First-principles data

Crystal	Space group	Functional	Remark	Total-energy difference E − E_P3m1 [meV/atom]
3C-SiC	F-43m	DFT (r2SCAN)	doubtful: it includes the strain energy of another functional's geometry	-0.04